| crystal | system | functional | remark | F 1s binding energy (referenced to the vacuum level of the adsorbate-free surface, calibrated to one measured line) [eV] |
|---|---|---|---|---|
| aminated (001) surface of monoclinic HfO2 with 3.8 bridging NH2 and 3.8 bridging OH groups per nm² | F atom (in C4F5; bonded to C; F-C 1.33 Å; one of 4 alike) of reacted hexafluorobutadiene (split into C4F5 (on O) and F (on Hf)), adsorbed at a surface density of 0.95 × 10¹⁴ per cm² | PBEsol ΔSCF on r2SCAN+rVV10 geometries | its lab check passed, but had no case like this; the surface is metastable, as it has a lower form; other products may be lower | 692.37 |